Calculated properties

Within r2SCAN, rhombohedral CoAl<sub>3</sub>O<sub>6</sub> (R-3, rhombohedral) is found to have an energy of formation of -2.79 eV/atom.